DFT results

Within DFT-r2SCAN, the (110) AgPd$_4$Ca$_5$ surface [P4/mmm] (5.0 Å thick layer) is found to have a density of states within about 0.2 eV of the Fermi level of 0.388 states/eV per atom.
Arsenic replacing sulfur (AsS) in uranium oxysulfide [P4/nmm] (on 1 of 8 sublattice sites) was studied in PET-OMat-S (machine-learned potential), where its substitution energy equals 1.8 eV.
Within DFT-r2SCAN, Pt substituting for Pd in Hf2PdAg3 [P4mm] (1 in 4) is found to have a density of states within about 0.4 eV of the Fermi level of 0.381 states/eV per atom.
Within DFT-PBEsol, a thin film exposing the (010) face of CrV (approximately 10 Å thick, {110} in cubic notation, with iron replacing the outermost chromium) is found to have a mean distance to the nearest neighbour of 2.423 Å and a distance from a replaced site to the nearest atom of the rest of the film of 2.355 Å.
Mn2Fe5Ni7 [P4/mmm] was studied in MACE-MPA-0 (machine-learned potential), where its bulk modulus equals 148 GPa.
The (11-20) surface of FeCN2 [P63/mmc] (7.6 Å film) was studied in DFT-r2SCAN (remark: not the ground state), where its largest spin moment on one atom equals 3.559 μB.
Within TASK, the (110) AuPt$_3$ surface [Pmmm] (11.4 Å thick layer) is found to have a theoretical band gap of 0.0 eV.
Within DFT-r2SCAN, platinum replacing nickel (PtNi) in NiIr$_3$ [P4/mmm] (on 1 of 8 sublattice sites) is found to have a lattice constant a of 2.704 Å, a lattice constant c of 7.383 Å, a mean distance from the doped site to its 12 nearest neighbours of 2.673 Å and a change in volume per atom of 1.373 %.
Within DFT-r2SCAN, the (100) ordered Ta$_{0.5}$Nb$_{2.5}$W surface [I4/mmm] (9.1 Å thick layer) is found to have a density of states within about 0.2 eV of the Fermi level of 0.945 states/eV per atom.
Within GAM, the (001) surface of AgSn2Bi [Cmcm] (4.3 Å film) is found to have a work function of 4.2 eV.
Cadmium replacing zinc (CdZn) in GaZnHf$_4$N$_2$ [P$\bar{6}$m2] (on 1 of 4 sublattice sites) was studied in BEEF-vdW, where its substitution energy equals 0.4 eV.
In$_3$AuZr$_4$ [P4/mmm] was studied in DFT-PBEsol, where its density of states within about 0.2 eV of the Fermi level equals 0.687 states/eV per atom, its shear modulus (Hill average) equals 53.97 GPa, its Young's modulus (Hill average) equals 139.5 GPa, its elastic constant C11 equals 167.2 GPa, its elastic constant C12 equals 73.82 GPa and its elastic constant C13 equals 90.71 GPa.
Within rVV10, MnMg$_2$IBr$_5$ [Cm] (remark: doubtful) is found to have a hole mass (harmonic mean over directions) of 1.038 m_e.
BaPdSn [P213] was studied in DFT-r2SCAN, where its theoretical band gap equals 0.0 eV.
the (110) Sn$_2$InPd$_2$RhY$_3$ surface [Amm2] (7.1 Å thick layer) was studied in DFT-PBEsol, where its surface energy equals 1.5 J/m2.
Within DFT-PBEsol, the (001) RhV surface [P2/m] (19.5 Å thick layer) is found to have a work function of 4.8 eV.
Silver replacing tin (AgSn) in cubic perovskite barium stannate (on 1 of 7 sublattice sites) was studied in DFT-HSE06, where its theoretical widest gap near the Fermi level equals 1.005 eV, its theoretical gap between filled and empty levels equals 0.000 eV, its net spin moment of the cell equals 1 μB and its largest spin moment on one atom equals 0.466 μB. Experiment gives undoped BaSnO3 (perovskite, Pm-3m) a band gap of 3.0 eV (approximate).
Within DFT-PBEsol, W substituting for Mo in Mo2Cr3Fe [R-3m] (1 in 8) is found to have a substitution energy of -0.1 eV.
Within rVV10, LiH$_4$AsCO$_3$ [P2$_1$/c] is found to have a volume of 11 Å³/atom.
A neutral zinc vacancy (VZn) (site 3 of 6) in Zn$_6$SSe$_2$Te$_3$ [Pm] (24 atoms per supercell) was studied in DFT-PBEsol, where its mean outward shift of the defect site's first shell of neighbours equals -0.222 Å and its largest shift of a host atom equals 0.314 Å.
Within DFT-PBEsol, vanadium replacing titanium in magnesium dititanate [C2/c] (on 1 of 12 sublattice sites) is found to have a net spin moment of the cell of 1 μB and a largest spin moment on one atom of 0.692 μB.
Within DFT-PBEsol, Ga$_4$Co$_6$FeMn [I4/mmm] is found to have a volume of 11 Å³/atom.
Within DFT-PBEsol, vanadium replacing chromium in Mn$_3$CrMo$_2$ [R$\bar{3}$m] (on 1 of 4 sublattice sites) is found to have a density of states within about 0.4 eV of the Fermi level of 1.346 states/eV per atom.
ordered Cd$_{0.6}$Hg$_{0.4}$S [Imm2] was studied in PET-MAD-S 1.6 (machine-learned potential), where its formation energy equals -0.6 eV/atom.